Compound & Symmetry & System & Functional & Remark & Result \\
\hline
freestanding (100)-oriented antipolar Pbca HfO2 thin film with a thickness of 6 cation layers & - & indexed on a 10.0 × 5.2 × 5.0 Å cell, with 1 NH3 taken up on each face per 26 Å² cell & r2SCAN on r2SCAN+rVV10 geometries & not checked against measurements & surface energy (mean of both faces, relative to the crystal and free NH3 at 0 K) 1.1 J/m2; energy relative to the bulk monoclinic (P21/c) phase and free NH3 at 0 K 356.5 meV per cation; energy of the crystal that it was cut from relative to the bulk monoclinic (P21/c) phase 44.1 meV per cation; energy change from the bare film (per NH3 taken up, negative if favorable) -1.592 eV \\
a free-standing (110) film of 8 cation layers cut from polar orthorhombic (Pca21) ZrO2 & - & polar axis c, 2×1 cell, bare & PBEsol on r2SCAN+rVV10 geometries & not checked against measurements & surface energy (mean of both faces) 1.5 J/m2; energy relative to the bulk monoclinic (P21/c) phase 494.9 meV per cation; energy of the crystal that it was cut from relative to the bulk monoclinic (P21/c) phase 52.3 meV per cation; magnitude of the difference between its faces' vacuum levels 0.01 eV \\
(102) NiSi surface & Pnma, #62 & outer planes as cut: Ni/Si/Ni/Ni at depths of 0.0/0.1/0.6/1.3 Å, axes: 5.2 × 3.4 × 5.6 Å & r2SCAN+rVV10//rev-vdW-DF2 & not checked against measurements & surface energy (at mid-range chemical potentials) 3.2 J/m2 \\
isolated TiO2(101) slab of 4 cation layers cleaved from bulk anatase (I41/amd) & - & 2×1 cell, with 5 H2O taken up on each face per 39 Å² cell & LDA on r2SCAN+rVV10 geometries & the same calculation in r2SCAN+rVV10 missed its lab check & surface energy (mean of both faces, relative to the crystal and free H2O at 0 K) -1.6 J/m2; energy change from the bare film (per H2O taken up, negative if favorable) -1.154 eV \\
a free-standing (010) film of 8 cation layers cut from polar orthorhombic (Pca21) Hf0.5Zr0.5O2 & - & polar axis c, Hf and Zr in alternate planes, with 2 H2O taken up on each face per 27 Å² cell & r2SCAN on r2SCAN+rVV10 geometries & the same calculation in r2SCAN+rVV10 missed its lab check & surface energy (mean of both faces, relative to the crystal and free H2O at 0 K) -0.1 J/m2; energy change from the bare film (per H2O taken up, negative if favorable) -1.741 eV \\
a free-standing (0001) film of 4 cation layers cut from layered hexagonal (P63/mmc) AlN & - & indexed on a 3.3 × 3.3 × 4.1 Å cell, bare & PBEsol on r2SCAN+rVV10 geometries & not checked against measurements & surface energy (mean of both faces) 1.0 J/m2; energy relative to the bulk wurtzite (P63mc) phase 463.3 meV per cation; energy of the crystal that it was cut from relative to the bulk wurtzite (P63mc) phase 183.6 meV per cation; magnitude of the difference between its faces' vacuum levels 0.00 eV \\
Ta & Im-3m & (5 5 -2) surface, unreconstructed, vicinal to (110) & RPBE on rescaled PBEsol geometries & not checked against measurements & surface energy 2.5 J/m2 \\
a free-standing (11-20) film of 6 cation layers cut from α (corundum, R-3c) Al2O3 & - & indexed on a 4.8 × 4.8 × 13.0 Å cell, with 4 HF taken up on each face per 36 Å² cell & PBEsol on r2SCAN+rVV10 geometries & not checked against measurements & surface energy (mean of both faces, relative to the crystal and free HF at 0 K) -1.2 J/m2; energy relative to the bulk α (corundum, R-3c) phase and free HF at 0 K -219.6 meV per cation; energy change from the bare film (per HF taken up, negative if favorable) -1.855 eV \\
(001) Al3Ti surface & I4/mmm, #139 & outer planes as cut: AlTi/Al2/AlTi/Al2 at depths of 0.0/2.2/4.3/6.5 Å, axes: 3.8 × 3.8 × 8.6 Å & RPBE//rev-vdW-DF2 & not checked against measurements & surface energy (at mid-range chemical potentials) 2.1 J/m2 \\
MoSi2 & - & (3 2 -1) face, C11b structure, unreconstructed, vicinal to (110), lowest-energy edge termination in PBEsol at midway chemical potentials, whose least coordinated atom is Si with 5 neighbours, stoichiometric & LDA on rescaled PBEsol geometries & not checked against measurements & surface energy 2.6 J/m2 \\
(001) PtSi surface & Pnma, #62 & outer planes as cut: Si/Si/Pt/Pt at depths of 0.0/1.0/1.7/2.3 Å, axes: 5.7 × 3.6 × 6.0 Å & rev-vdW-DF2 & not checked against measurements & surface energy (at mid-range chemical potentials) 2.0 J/m2; surface energy (Si-poor limit) 2.2 J/m2; surface energy (Si-rich limit) 1.8 J/m2 \\
(354) Rh surface & Fm-3m, #225 & unreconstructed, vicinal to (111) & RPBE on rescaled PBEsol geometries & not checked against measurements & surface energy 2.0 J/m2 \\